[GGA-PBEsol] TlGaFe6 [P4/mmm], +0.75% biaxial strain in the (001) plane: E(ε) − E(0) = 0.553 meV atom⁻¹, mean biaxial stress (tension positive) = 1.026 GPa
[PET-MAD-S 1.6 (machine-learned potential)] Hf4Se3Te5, sheet, +1.5% biaxial strain in its plane: E(ε) − E(0) = 3.743 meV atom⁻¹, mean in-plane stress (σ_xx + σ_yy)/2 (negative in compression) = 0.868 N/m
[SOGGA] Ge4Sn4S2Te5Se [P2/m], -1.5% biaxial strain in the (001) plane: E(ε) − E(0) = 3.081 meV atom⁻¹, mean biaxial stress (tension positive) = -1.266 GPa
[MACE-MPA-0 (machine-learned potential)] AlPdMg2 [P4/mmm], -3.6% uniaxial strain along [100]: E(ε) − E(0) = 2.839 meV atom⁻¹, longitudinal stress in uniaxial tension (+) or compression (−) = -1.328 GPa
[PET-OMat-S+D3(BJ) (machine-learned potential)] PbGe3O8 [C2/m], +1.6% uniaxial strain along [010], other dimensions held: E(ε) − E(0) = 3.303 meV atom⁻¹, longitudinal stress in uniaxial tension (+) or compression (−) = 6.105 GPa
[r²SCAN+rVV10] PtTiS2Se2 [P-3m1], -2.25% biaxial strain in the (11-20) plane: E(ε) − E(0) = 6.197 meV atom⁻¹, mean biaxial stress (tension positive) = -2.184 GPa
[PET-OMat-S (machine-learned potential)] In2PdLaSi [I4mm], +5.4% shear strain between [001] and [100]: E(ε) − E(0) = 8.437 meV atom⁻¹, shear stress component = 2.243 GPa
[r2SCAN meta-GGA] Hg4BeTe5 [I-4], +2.4% biaxial strain in the (001) plane: E(ε) − E(0) = 5.181 meV atom⁻¹, mean biaxial stress (tension positive) = 1.054 GPa
[BEEF-vdW] PbSi6CGe6 [Cm], +1% biaxial strain in the (001) plane, other dimensions held: E(ε) − E(0) = 2.069 meV atom⁻¹, mean biaxial stress (tension positive) = 1.618 GPa
[r2SCAN meta-GGA] perovskite-type Mn4C, +3.6% uniaxial strain along [001], other dimensions held (remark: doubtful): E(ε) − E(0) = 1.745 meV atom⁻¹, longitudinal stress in uniaxial tension (+) or compression (−) = 1.228 GPa
[r2SCAN meta-GGA] PtCoTi6 [I4/mmm], +2% biaxial strain in the (001) plane, other dimensions held: E(ε) − E(0) = 12.71 meV atom⁻¹, mean biaxial stress (tension positive) = 6.257 GPa
[EAM (force field)] Fe2Pd5 [C2/c], -0.8% uniaxial strain along [010]: E(ε) − E(0) = 0.442 meV atom⁻¹, longitudinal stress in uniaxial tension (+) or compression (−) = -1.284 GPa
[r2SCAN meta-GGA] ZrSiS [P4/nmm], -2% biaxial strain in the (110) plane: E(ε) − E(0) = 14.26 meV atom⁻¹, mean biaxial stress (tension positive) = -6.971 GPa
[MEAM (force field)] Co2Fe2Mn [Fmm2], +3.38% shear strain between [010] and [001]: E(ε) − E(0) = 0.882 meV atom⁻¹, shear stress component = 0.718 GPa
[MACE-MPA-0 (machine-learned potential)] VCrRbCl6 [P-31c], +1% biaxial strain in the (0001) plane: E(ε) − E(0) = 0.871 meV atom⁻¹, mean biaxial stress (tension positive) = 0.457 GPa
[GGA-PBEsol] Be2KF5 [C2], +1% uniaxial strain along [001], other dimensions held: E(ε) − E(0) = -0.121 meV atom⁻¹, longitudinal stress in uniaxial tension (+) or compression (−) = 0.233 GPa
[r2SCAN meta-GGA] RuIr5Ta2Ge4 [I4/mmm], +2.4% biaxial strain in the (001) plane, other dimensions held (remark: doubtful): E(ε) − E(0) = 29.57 meV atom⁻¹
[PET-MAD-S 1.6+D3(BJ) (machine-learned potential)] YHCl2 [P63/mmc], -0.5% uniaxial strain along [1-100]: E(ε) − E(0) = 0.177 meV atom⁻¹, longitudinal stress in uniaxial tension (+) or compression (−) = -0.591 GPa
[GGA-PBEsol] B5P2Bi2Sb [R3m], -3.6% biaxial strain in the (11-20) plane: E(ε) − E(0) = 36.36 meV atom⁻¹, mean biaxial stress (tension positive) = -10.33 GPa
[r2SCAN meta-GGA] La3TaS7 [Cmcm], +1% biaxial strain in the (001) plane: E(ε) − E(0) = 1.920 meV atom⁻¹, mean biaxial stress (tension positive) = 1.328 GPa
[MACE-MPA-0 (machine-learned potential)] Ti3NbAl8 [Cm], -1% uniaxial strain along [010]: E(ε) − E(0) = 0.602 meV atom⁻¹, longitudinal stress in uniaxial tension (+) or compression (−) = -1.216 GPa
[PET-OMAD-S (machine-learned potential)] Au4Ti [I4/m], +1.5% uniaxial strain along [100], other dimensions held: E(ε) − E(0) = 2.312 meV atom⁻¹, longitudinal stress in uniaxial tension (+) or compression (−) = 2.949 GPa
[r2SCAN meta-GGA] Rb2SiSb2 [Ibam], -0.5% biaxial strain in the (010) plane: E(ε) − E(0) = 0.296 meV atom⁻¹, mean biaxial stress (tension positive) = -0.239 GPa
[Stillinger-Weber (force field)] ZnSe [P42/mnm], -1.5% biaxial strain in the (100) plane: E(ε) − E(0) = 3.482 meV atom⁻¹, mean biaxial stress (tension positive) = -1.455 GPa